DFT results

formula  symmetry  case  functional  remark  total magnetic moment per atom [μ_B/atom]  measured
Rb2MnCl4Br2  I4/mmm  -  PBEsol  -  0.33  -
CoAlF6  R-3  -  SCAN+rVV10  -  0.50  -
Co2MnNiB2  Fmm2  -  HSE06  -  1.16  -
Pt3Ni2Au  P4/mmm  -  PBEsol  -  0.37  -
VTi3  Fm-3m  -  r2SCAN  -  1.41  -
FeAs2O  Pmc21  -2.4% strain applied along the [100] axis  r²SCAN+D3(BJ)  -  0.00  -
V2Pd5Pt  I4/mmm  -  HSE03  not the ground state  0.41  -
Be3Mn3Se4Te2  P3m1  -  r2SCAN  not the ground state  1.25  -
stannite-type CuMn2InSe4  I-42m  -  HSE06  -  0.00  -
L12-ordered CrPt3  -  biaxially strained by +0.75% in the (001) plane  LAK  -  0.84  unstrained CrPt3 (Cu3Au type, Pm-3m): saturation moment per atom = 0.545 μB (0 K, ordered state)
Cu2InSbO6  R3  -  TASK  -  0.20  -
Dy2CN2O2  P-3m1  -  r2SCAN  -  1.43  -
CrMn2Ga  Fm-3m  biaxially strained by +2.4% in the (001) plane  r2SCAN  doubtful: the run may have ended in a false, metastable or unconverged electronic or spin state  2.87  -
Co5As  Cmmm  -  rev-vdW-DF2  -  0.96  -
Gd5In  P4/mmm  -  r2SCAN  doubtful: it relaxed to a cell whose proportions differ from the given one's by over 8%  6.78  -
FeRhCu4  Amm2  -  r2SCAN  -  0.59  -
VWSe3Te  P3m1  on the lattice of TaWSe3Te  r²SCAN+rVV10  -  0.17  -
KTiF2BrCl  I4/mmm  -  MS-PBEl  -  0.17  -
ZrTiZn4  F-43m  -  SCAN+rVV10  -  0.43  -
WMnMoAl  F-43m  -  HSE06  -  0.97  -
Cu2CoSiS4  Pc  -  HSE12s  not the ground state  0.38  -
CoAg5  Cmmm  lattice parameters set to PtAg5 values  r2SCAN  -  0.33  -
WMn2Pt  P4/mmm  -  WC  -  0.50  -
VNi  Pm-3m  -  r2SCAN  -  1.22  -